First-principles data

[HISS] regular Si atom (as a self-trapping site) near the interface of SiO2 on Si(001) (model 2), a-SiO₂ side, 4.9 Å from interface 2, site with 4 O nearest neighbors (remark: one site in one model; shallow levels aren't counted): equilibrium charge state for any Fermi level position in the Si gap = 0.00 e